First-principles data

Q: What does PBEsol+D3(BJ) give for rubidium at the potassium position in potassium hexafluorobismuthate in No. 206 (1 out of 4) (remark: doubtful: it includes the strain energy of another functional's geometry)?
A: The substitutional energy is -0.03 eV.

Task: estimate the GGA-PBE result for a sheet of HfSnSe4 in P2/m (3 layers).
Answer: electronic density of states near the Fermi level (within about 0.2 eV) 0.228 states/eV per atom

Q: What does r2SCAN+D4 give for a neutral bismuth-on-antimony antisite defect (BiSb) in BiSbTe3 in P-1, no. 2 (cell size N_atoms = 30)?
A: The theoretical largest gap near E_F is 0.365 eV and the theoretical E_LUMO − E_HOMO is 0.365 eV.

Task: estimate the HSE03 result for Ta substituting for W in WO3 in Pmmn (under -1% of biaxial strain in the (100) plane, 1 in 8) (remark: doubtful: the moment doesn't fit the electron count, so bands are partly filled on this k-mesh).
Answer: theoretical largest gap near E_F 1.718 eV, theoretical E_LUMO − E_HOMO 0.000 eV, net magnetic moment of the simulation cell (spin only) 0.500 μ_B and maximum site-projected spin moment 0.085 μ_B
Experimentally, undoped WO3 (phase not stated) has a band gap of 2.8 eV (orthorhombic).